Calculated properties

TASK run on trigonal Y2S2Te (No. 164) finished: direction-averaged hole mass mh (harmonic mean) = 0.452 mₑ
r2SCAN+D3(BJ) run on monoclinic NbV3O10 (No. 6) finished: direction-averaged hole mass mh (harmonic mean) = 2.171 mₑ, highest zone-center phonon frequency of the computed cell = 1023 cm⁻¹